{"formula": "zinc-blende ZnSe", "sg": "F-43m", "case": "Ge on Zn's site", "xc": "DD-RSH-CAM", "closest germanium–selenium distance, charge state +2 [Å]": 2.38, "displacement of Ge from the lattice site in charge state +2 [Å]": 0.00, "closest germanium–selenium distance, charge state +1 [Å]": 2.50, "displacement of Ge from the lattice site in charge state +1 [Å]": 0.06, "closest germanium–selenium distance, charge state 0 [Å]": 2.59, "displacement of Ge from the lattice site in charge state 0 [Å]": 0.26}
{"formula": "Y substituting for Hf at the 180° domain wall on (010) in ferroelectric orthorhombic (Pca2_1) Hf0.5Zr0.5O2", "case": "with the tetragonal pattern kept and the polar layers in register, cations ordered in planes that alternate along c, at +1% biaxial strain across the polar axis, charge -1, defect at (0, 0, 0) of the non-polar parent's cell, one defect per 53 Å² of wall, wall moving with oxygen staying in its cation tetrahedron", "xc": "PBEsol on r2SCAN+rVV10 geometries", "remark": "not checked against measurements; uncorrected for its images' field, which can attract the wall", "overall migration barrier of the domain wall past the defect in the easier direction [eV]": 0.292, "overall energy barrier for the domain wall to pass the defect, harder direction [eV]": 0.300}
{"formula": "[RuO2(H2O)4]2+ (solvent: water)", "case": "S = 1 state in an octahedral environment", "xc": "B3LYP-D4/C-PCM with no outer waters", "O–H bond length of the H with the most positive partial charge [Å]": 0.977, "zero point energy EZP [kJ/mol]": 287.5, "CN(Ru)": 6}
{"formula": "free-standing α-PbO2-type (Pbcn) SnO2(001) slab with 5 cation layers", "case": "indices in the a, b, c = 4.7, 5.7, 5.2 Å setting, adsorbate-free", "xc": "one-shot HSE06 on r2SCAN+rVV10 orbitals and geometries", "remark": "this method missed its lab check; the k-mesh can miss a band edge", "E_vac − E_VBM(bulk) averaged over both surfaces [eV]": 9.09}
{"formula": "a-Si3N4 with an areal density of 4.3 per nm² for NH2 and 4.3 per nm² for NH", "case": "reaction N-H* + HfCp(NMe2)3 → N-Hf(C5H5)(NMe2)2* + HNMe2 (HfCp(NMe2)3 = (cyclopentadienyl)tris(dimethylamido)hafnium) at a full inhibitor layer of CF3COOH (bound by CF3COOH + NH2* → C2O2F3* + NH3; 3.4 per nm²), less one molecule per cell,, at a gas pressure of 10 Pa, in a 1.16 nm² simulation cell", "xc": "transition-state theory on ωB97M-V//r2SCAN+rVV10", "remark": "not checked against measurements; an unconfirmed saddle; its edge-sharing tetrahedra may be unusually reactive; one patch of a glass that a learned potential made; the slab has a lower form; with estimated vibrations", "Arrhenius activation energy of the reaction from the adsorbed state at 250 °C [eV]": 1.42, "log10 of the surface reaction rate constant relative to the adsorbed state, k in s⁻¹, T = 250 °C": -4.9, "log kb (base 10, backward reaction, s⁻¹) at 250 °C": 10.7, "log10 of the reactive sticking coefficient at 250 °C": -14.4}
{"formula": "missing O atom with N added, near the boundary of amorphous SiO2 on amorphous InGaZnO4", "case": "0.3 angstroms inside the SiO2 (amorphous) from interface 1", "xc": "HISS", "remark": "one site in one model; a nearby site is lower; a lower state of another sort isn't counted; includes a wider rearrangement of the stack; not checked against measurements", "DFT reaction energy of passivation against N2 molecules, EF at mid-gap in amorphous InGaZnO4 (negative values exothermic) [eV]": 1.24, "defect passivation energy using NH3 precursor, 3/2 H2 released, mid-gap Fermi level of amorphous InGaZnO4 (negative = energy released) [eV]": 2.47}
{"formula": "α-quartz SiO2(10-10) with 7.6 vicinal silanols per nm²", "case": "etch step (*O)3Si(OH) + HF(g) → (*O)3SiF + H2O(g) (HF replacing OH), cell area 1.31 nm²", "xc": "HSE06-D3(BJ)//r2SCAN+rVV10", "computed electronic gap of the starting thin slab model, counting surface states [eV]": 7.54, "E_HOMO − E_vac of the slab before reaction [eV]": -9.41, "LUMO level of the slab before the etch step (E_vac = 0) [eV]": -1.87, "computed gap between the highest occupied and lowest unoccupied levels of the thin slab, surface states included, after the step and loss of any gaseous product [eV]": 7.42, "highest occupied energy level of the slab relative to vacuum after the reaction step and removal of any gaseous product [eV]": -9.28, "E_LUMO − E_vac of the slab (after the step, any gaseous product desorbed) [eV]": -1.86}
{"formula": "amorphous In-Ga-Zn-O (In:Ga:Zn = 5:1:6)", "case": "O atom (bonded to 1 In, 1 Ga and 2 Zn; 2.84 Å from the defect) at an O vacancy holding one H (charge -1; as H on metal; the missing O was bonded to 1 In, 1 Ga and 2 Zn; nearest metals Zn at 1.9 Å, Ga at 1.9 Å, In at 2.2 Å, Zn at 2.3 Å and Zn at 3.4 Å)", "xc": "LAK on r2SCAN geometries", "remark": "such values missed their lab check; a learned potential made the glass; it may ionize in a larger cell; metals trap two of the electrons, and in HSE06 such forms are almost never as stable as charge +1", "¹⁷O quadrupole coupling constant (C_Q) [MHz]": 3.96}
{"formula": "oxygen-doped wurtzite Al0.75Sc0.25N (12.5% of the anion sites) with 4.17% compensating cation vacancies", "case": "zero stress, one Al34Sc12N42O6 special quasirandom structure (SQS)", "xc": "DFT-LDA", "remark": "not checked against measurements", "a-axis length [Å]": 3.210, "c-axis lattice constant [Å]": 4.919}
{"formula": "reaction CH3C(O)CC(CH3)O* → CH3CCC(CH3)O* + O* on Ru/Si-terminated CsCl-type RuSi(110)", "xc": "harmonic transition-state theory on r2SCAN+rVV10//rev-vdW-DF2", "remark": "the same calculation in rev-vdW-DF2 missed its lab check on barriers", "log10 kf(200 °C) in s⁻¹": 3.2, "log10 kf(300 °C) in s⁻¹": 4.8, "log10 kf(400 °C) in s⁻¹": 5.9, "log10 of the reverse rate coefficient in s⁻¹ per surface site at 300 °C, for unit coverages of the reacting species": 3.2}
{"formula": "bare (010) face of alpha-phase MoO3", "case": "ligand transfer O* + SiF4 → O-SiF3* + F*, which hands F to a top Mo atom (originally bonded to 6 O), 1.29 nm² supercell", "xc": "r2SCAN+rVV10", "remark": "the slab may be too thin", "F-Mo separation at the saddle point (bond formed in the reaction) [Å]": 2.22, "Si-O separation at the saddle point (bond formed in the reaction) [Å]": 1.83, "Si-F separation at the saddle point (bond broken in the reaction) [Å]": 1.78, "lower bound on the imaginary frequency of the first-order saddle point [cm^-1]": 104}
{"formula": "solution-phase reaction H3PO4 + GeH(OH)(GeH3)2 → H2O + P(O)(OH)2(OGeH(GeH3)2) with water as the solvent", "case": "1 M undissociated species in pure water, implicit solvent only", "xc": "LC-ωPBE-D3(BJ)/SMD//B3LYP-D4", "remark": "checked against only a few measurements", "ΔG_rxn at 25 °C [kJ/mol]": -17.8}
{"formula": "gas-phase dissociation InMe2(OtBu) → InMe2 + OtBu", "xc": "r2SCAN-D4//ωB97X-D3(BJ)", "remark": "not checked against measurements", "BDE(0 K) [eV]": 3.26}
{"formula": "one Y atom on free-standing monolayer 1T-TiS2 with two S vacancies, one in each face and as close as they can be", "xc": "r2SCAN+rVV10", "remark": "not checked against measurements; the empty opening is metastable; assumes that the spin changes freely", "through-plane migration barrier across the sheet from the landing site [eV]": 1.00, "permeation barrier across the sheet, referenced to the lowest-energy site [eV]": 1.04}
{"formula": "monoclinic HfO2", "case": "As atom occupying a Hf lattice site, total spin moment of 0 μB in the -3 charge state and 1 μB in the -4 charge state", "xc": "r²SCAN", "remark": "one charge is never the lowest (negative U); the same atoms are lower as another defect; it has rearranged away from the named sites; one charge would lose its carrier to a band; this method missed its lab check", "(3−/4−) transition level above the valence band [eV]": 4.78, "(3−/4−) transition level below the conduction band [eV]": -0.19}
{"formula": "MoP4", "sg": "No. 15", "case": "at the r2SCAN equilibrium geometry, lattice constants ordered a < c < b", "xc": "HSE06 + Boltzmann transport with a constant mean free path", "remark": "the same calculation in r2SCAN missed its lab check; its Fermi surface is small, so slight doping could change this greatly; this method found a gap on its coarse mesh, which may be false", "apparent Hall density at T = 295 K based on the magnitude of the average RH [×10²² cm⁻³]": 0.00831, "Hall mobility per nm of mean free path at 295 K [cm² V⁻¹ s⁻¹]": 2.55}